compound; symmetry; system; functional; transition-state energy E_TS for dissociative adsorption of NH3 (ML force field for both relaxation and energies) [eV]; MLIP molecular adsorption energy of NH3 (MLIP-relaxed structures) [eV]; dissociative adsorption energy of NH3 with fragments on neighboring sites, relaxed and evaluated with a machine-learned potential [eV]
La2CoGe; Pmmn; (001) surface; PET-MAD; 0.13; -0.65; -0.52
intermetallic BaMgAg2(131) surface; Cmcm, #63; -; PET-MAD; 0.43; -0.69; -0.81
LaMgSb2; P4/nmm; (112) surface; PET-MAD; -0.11; -1.13; -2.02
MgZn2-type KNa2(10-10) surface; -; -; PET-MAD; 1.15; -0.43; -0.37